DFT results

## CrRhSn2 (R-3m)
r2SCAN results
magnetic moment per atom: 0.00 Bohr magnetons per atom